Simulation summary

HfZrN2O (I4mm), under 12 GPa pressure by TASK -> calculated minimum vertical band gap 3.082 eV
BaCdF4 (Cmc21) by DD-PBE0+SOC -> calculated minimum vertical band gap 9.031 eV